MoS₂ (P6̄m2, No. 187) by r²SCAN+D3(BJ) → lattice constant a 3.168 Å, lattice constant c 6.727 Å, density 4.547 g/cm³, mean distance to the nearest neighbour 2.400 Å [experiment: MoS2 (hexagonal, P63/mmc): density = 5060 kg/m³ (298 K)]
CrRh₂S₄ (Fd3̄m, No. 227) by DFT (LDA) (remark: doubtful: the average over energy may be far from the value at the Fermi level itself, and can even change the other way) → density of states within about 0.4 eV of the Fermi level 0.633 states/eV per atom
NaHg₂GaS₄ (I4̄2m, No. 121), +2.25% biaxial strain in the (001) plane, other dimensions held by DD-r²SCANH → calculated band gap 1.64 eV
In₃PtAu₂ (P4/mmm, No. 123) by OFR2 → formation energy -0.21 eV per atom
MnFe₂Pt₂Pd₅ (P4mm, No. 99), on the lattice of MnFe2Pt2Ni5 by DFT-PBEsol → net magnetic moment 0.75 μB per atom
ordered In₀.₄Al₀.₆As₀.₂Sb₀.₈ (R3m, No. 160) by PET-MAD-S 1.6 (machine-learned potential) → formation energy -0.28 eV per atom
ordered Hg₀.₅Zn₀.₅S₀.₂₅Te₀.₇₅ (R3m, No. 160) by DFT-PBEsol → volume 28.8 Å³ per atom
CdO (P6₃mc, No. 186), at 4 GPa by DFT-HSE06 → calculated band gap 1.04 eV [experiment: CdO (Fm-3m) at ambient pressure: optical gap = 2.5 eV]
Mo₃MnSe₈ (R3̄m, No. 166) by DFT-HSE06 (remark: doubtful) → largest spin moment on one atom 3.879 μB
Ti₃Co₂RuSi₃ (Amm2, No. 38) by DFT-HSE06 (remark: doubtful: the average over energy may be far from the value at the Fermi level itself, and can even change the other way) → density of states within about 0.2 eV of the Fermi level 0.336 states/eV per atom
SrZnSn (P6̄m2, No. 187) by DFT-r2SCAN → formation energy -0.58 eV per atom
ordered La₂Ni₃AuSi₀.₅Ge₃.₅ (I4̄2m, No. 121) by SevenNet-0 (machine-learned potential) → formation energy -0.71 eV per atom